[r2SCAN molecular dynamics] GaN(10-10), with one F on each top Ga and one H on each top N, recoil ejection of GaF from the surface, kick along the outward normal to the group GaF as a whole, which has 3 Ga-N bonds to the surface and whose Ga lies 1.60 Å below the highest atom, 0.99 nm² cell at 0 K, one trajectory after a recoil of 11.17 eV: maximum pull-back force F_max(GaF) = 5.38 eV/Å, height gain of the GaF at peak restoring force = 1.25 Å, ejection angle from the surface normal as the GaF clears the surface = 43 °, surface-parallel component of the GaF translational energy at escape = 0.70 eV, internal kinetic energy of GaF at the moment of escape = 0.00 eV, kinetic energy of the substrate when the GaF group clears the surface = 2.00 eV
[r2SCAN ΔSCF on r2SCAN+rVV10 geometries] adsorbate-free Ge(100) with buckled Ge-Ge dimers in a p(2×2) arrangement, N atom (in C6H18N3Sn; bonded to 2 C and Sn) of reacted Sn(NMe2)4 (split into C6H18N3Sn (on Ge) and C2H6N (on Ge)), coverage = 0.78/nm2 (remark: not checked against measurements; other products may be lower): N 1s core-level shift (CLS) referenced to N with 2 C and one Sn as bonded neighbors in the isolated Sn(NMe2)4 molecule = -0.75 eV, N 1s XPS binding energy shift due to initial-state effects, relative to N attached to 2 C and Sn in tetrakis(dimethylamino)tin (TDMASn) vapor = 0.59 eV, final-state contribution to the N 1s core-level shift vs. N bonded to 2 C and Sn in gas-phase Sn(NMe2)4 = -1.34 eV
[PBE0-D3(BJ)/SMD//B3LYP-D4 with no outer waters and a literature proton hydration energy] H⁺ release from aqueous [Pb(C2HO4)(H2O)2]⁺ to form dissolved [Pb(C2O4)(H2O)2], ligand, in any protonation state: oxalate (remark: the same calculation in ωB97M-V/SMD missed its lab check; the method's mean absolute error on like measurements is 4.1 log units): pKa (25 °C) = 0.3
[r2SCAN+rVV10 on rescaled r2SCAN geometries] TiB2 [P6/mmm], interstitial Cl, under 1 bar each of HCl and H2, if no compound forms (remark: not checked against measurements): log₁₀ solubility of Cl (Cl/host atomic ratio) at 100 °C = -179.6, log₁₀ solubility of Cl (Cl/host atomic ratio) at 400 °C = -102.1, log₁₀ solubility of Cl (Cl/host atomic ratio) at 800 °C = -66.1